r2SCAN+rVV10 predicts that PdRh2Te6 [C2/m, #12] has a theoretical density of 8.15 g cm⁻³, a formation energy with respect to competing phases of 29 meV per atom, an E_coh per atom of 3.86 eV per atom and a N(EF) of 0.37 per eV per atom.
r2SCAN+rVV10 predicts that GePb4Te5 [R-3m, #166] has a theoretical density of 7.86 g cm⁻³, a formation energy with respect to competing phases of 26 meV per atom and an E_coh per atom of 3.28 eV per atom.
r²SCAN gives NdOSbZn [P4/nmm, #129] a theoretical density of 6.93 g cm⁻³ and a formation energy with respect to competing phases of -46 meV per atom.
r2SCAN+U+rVV10 predicts that AsBiNiO5 [P-1, #2] has a theoretical density of 6.85 g cm⁻³ and a formation energy with respect to competing phases of 3 meV per atom.